First-principles data

SrNi4Cu8 (space group C2/m), Co substituting for Ni, 1 in 8; DFT (r2SCAN); electronic DOS in a window of about ±0.4 eV centered on the Fermi energy 0.564 states/eV per atom; degree of spin polarisation around EF -9.75 %; total spin moment ms of the cell 1.982 μB; largest local spin magnetic moment μ_spin 1.676 μB
Hf4InAlN2 (space group Amm2); DFT (PBEsol); electronic DOS in a window of about ±0.4 eV centered on the Fermi energy 0.337 states/eV per atom
Y2FeIr4P3 (space group P-4m2), Cr substituting for Fe, 1 in 4; r2SCAN+rVV10; electronic DOS in a window of about ±0.4 eV centered on the Fermi energy 0.321 states/eV per atom; degree of spin polarisation around EF 13.05 %; total spin moment ms of the cell 7.964 μB; largest local spin magnetic moment μ_spin 2.754 μB
Sc3Ru2Co (space group Cmmm), (010) slab, 13.3 Å thick; hybrid DFT (HSE06); workfunction 4.08 eV
B3 MgTe, Cl(Te) defect, substitution level 1/16; DFT (LDA) (remark: doubtful: it includes the strain energy of another functional's geometry); energy of substitution 0.26 eV
Sc5NO5 (space group C2/m), (100) slab, 4.7 Å thick; DFT (PBEsol); electronic DOS in a window of about ±0.2 eV centered on the Fermi energy 0.511 states/eV per atom
C40 TiSi2; DFT (LDA); formation energy -0.65 eV per atom; vs lab value: TiSi2 (Fddd): formation enthalpy -42.9 kcal/mol (298 K)
CoNi5 (space group Cmmm), Au substituting for Ni (site 2 of 3), 1 in 30; DFT (PBEsol); unit cell dimension a 3.491 angstrom; b 10.49 angstrom; unit-cell edge length c 3.473 angstrom; average distance from the dopant site to its 12 nearest neighbors 2.536 angstrom; change in average atomic volume 1.938 %
NbRh3 (space group Pm-3m), (111) slab, 4.4 Å thick; hybrid DFT (HSE06); workfunction 4.80 eV
FrLuS2, thin film exposing the (11-20) face, film thickness ~8 Å, plane indexed on the ordered lattice; DFT (r2SCAN); EA 1.56 eV
Pt3In7 (space group Im-3m), Mn(Pt) defect, substitution level 1/12; DFT (r2SCAN) (remark: doubtful); total spin moment ms of the cell 3.508 μB
AuCuAlInTe4 (space group C2); vdW-DF3-opt2 (remark: doubtful: it includes the strain energy of another functional's geometry); mixing energy relative to AuCuIn2Te4 and AuCuAl2Te4 in the I-4 structure 6.424 meV atom⁻¹
SnSi6C4Ge3 (space group Cm), V(Si)× defect (site 3 of 6), 42-atom supercell; SCAN+rVV10; electronic DOS in a window of about ±0.4 eV centered on the Fermi energy 0.139 states/eV per atom
Cs2PdHgBr6 (space group I4/mmm), S(Br) defect (next to 1 Pd), substitution level 1/24; hybrid DFT (HSE06) (remark: doubtful); calculated maximum gap around the Fermi energy 1.666 eV; calculated HOMO-LUMO gap 1.666 eV
YScAl2 (space group P4/mmm); DFT (PBEsol); B0 74 GPa
rock-salt HfC, Re(Hf) defect, substitution level 1/16; hybrid DFT (HSE06); energy of substitution 3.52 eV